Calculated properties

crystal, case, theory, remark, "shortest interfacial F-Hf bond, adsorbate F to substrate Hf [Å]", "shortest interfacial W-O bond, adsorbate W to substrate O [Å]", maximum adsorption-induced W–F bond length change [Å]
WF6 adsorbed on the clean m-HfO2(-111) surface, 0.76 intact molecules per nm², r2SCAN+rVV10, "at best metastable, as a reacted form is lower in r2SCAN+rVV10", 2.12, 1.83, 0.303